First-principles data

EuCuTeF [P4/nmm] was studied in HSE06, where its computed direct band gap equals 2.18 eV.

MnThBr6 [R3] was studied in r2SCAN, where its formation energy equals -1.7 eV atom⁻¹.

Within r2SCAN, Ca3La3CoBi2 [P-62m] is found to have a V/N of 31 Å³/atom.

brownmillerite Ca₂Cr₂O₅ was studied in r2SCAN, where its net magnetization equals 0.0 μB/atom.

MgFeO₂(OH) [P3m1] was studied in r2SCAN+rVV10, where its V/N equals 10 Å³/atom.

cesium lutetium molybdenum oxide (CsLuMo₂O₈) [Pccm] was studied in r2SCAN, where its V/N equals 16 Å³/atom.

In the lab, AgGaSiSe4 (orthorhombic) shows a density of 5.003 g/cm³ (180 K, calculated from X-ray cell). Within r2SCAN+rVV10, AgGaSiSe₄ [I-4] is found to have a mass per unit volume of 5.11 g/cm^3, a ΔE vs. competing phases of -8 meV per atom and an E_coh per atom of 3.64 eV atom⁻¹.

SnGeSeS [R3m] was studied in r2SCAN+rVV10, where its net magnetization equals 0.0 μB/atom.

Within PBE, BaSiOS₂ [I-42m] is found to have a net magnetization of 0.0 μB/atom.

Cd2ZnAsI3 [Amm2] was studied in HSE06, where its computed direct band gap equals 2.04 eV.

barium copper iron sulfide (Ba₂CuFeS₄) [P-1] was studied in r2SCAN, where its computed band-gap energy equals 0.0 eV.

Within r2SCAN, yttrium indium oxide (YInO₃) [Pnma] is found to have a mass per unit volume of 6.47 g/cm^3, a ΔE vs. competing phases of 44 meV per atom and an E_coh per atom of 5.83 eV atom⁻¹.

Within r2SCAN+rVV10, ordered Bi₂Te₁.₅Se₁.₅ [R-3m] is found to have a mass per unit volume of 6.90 g/cm^3, a ΔE vs. competing phases of 26 meV per atom and an E_coh per atom of 2.92 eV atom⁻¹.

LuOCl [R-3m] was studied in r2SCAN+rVV10, where its V/N equals 18 Å³/atom.

TiNi2Be3 [P6/mmm] was studied in r2SCAN, where its V/N equals 10 Å³/atom.

FeB₃O₆ [P-1] was studied in r2SCAN+U, where its maximum local magnetic moment equals 3.79 μ_B, its magnetic polarization J equals 0.00 T and its min(E_non-FM) − EFM equals -6 meV per magnetic atom.

Within r2SCAN, NaFeSiF₇ [Imma] is found to have a ΔE vs. competing phases of 21 meV per atom.

Ra2OsO5 [P4/mmm] was studied in r2SCAN, where its maximum local magnetic moment equals 0.73 μ_B, its magnetic polarization J equals 0.00 T and its min(E_non-FM) − EFM equals -103 meV per magnetic atom.

GeBr₂Cl [C2/m] was studied in r2SCAN+D4, where its mass per unit volume equals 3.27 g/cm^3 and its ΔE vs. competing phases equals 4 meV per atom.

Within PBE, Li₂AlBS₄ [P2₁] is found to have a formation energy of -1.0 eV atom⁻¹.

Within r2SCAN+rVV10, AgBi2F12 [P-1] is found to have a maximum local magnetic moment of 0.60 μ_B, a magnetic polarization J of 0.00 T and a min(E_non-FM) − EFM of -2 meV per magnetic atom.

Within r2SCAN, calcium gold phosphide (CaAuP) [P6₃/mmc] is found to have a net magnetization of 0.0 μB/atom.

gadolinium tungsten oxide (Gd₂WO₆) [P2/c] was studied in r2SCAN, where its computed band-gap energy equals 2.6 eV.

Within r2SCAN, Li₅TmMg₂Ir₂ intermetallic [R-3m] is found to have a formation energy of -0.3 eV atom⁻¹.